DFT results

amorphous 2:3:1 indium-gallium-zinc oxide, O atom (neighbours Ga at 1.87 Å (which has 4 O), Ga at 1.96 Å (4 O), In at 2.18 Å (5 O); 2.03 Å from the defect) at an O vacancy holding one H (charge +1; as H on metal; the missing O was bonded to 1 In, 2 Ga and 1 Zn; nearest metals Ga at 2.0 Å, Ga at 2.2 Å, Zn at 2.2 Å, In at 2.6 Å and Ga at 2.9 Å) by DFT-r2SCAN (remark: such values missed their lab check; a learned potential made the glass; includes a lasting rearrangement of the glass) → quadrupole coupling C_Q of ¹⁷O 5.87 MHz, field-gradient asymmetry η 0.24
low-density a-InGaZnO4 (ρ = 4.75 g/cm³), O atom (bonded to 2 In and 1 Zn; 2.98 Å from the defect) at an O vacancy holding one H (charge -1; as H on metal; the missing O was bonded to 2 In, 1 Ga and 1 Zn; nearest metals Zn at 2.1 Å, Ga at 2.2 Å, In at 2.6 Å, Ga at 3.2 Å and In at 3.2 Å) by DFT-r2SCAN (remark: such values missed their lab check; a learned potential made the glass; it may ionize in a larger cell; metals trap two of the electrons, and in HSE06 such forms are almost never as stable as charge +1; includes a lasting rearrangement of the glass) → quadrupole coupling C_Q of ¹⁷O 5.88 MHz, field-gradient asymmetry η 0.20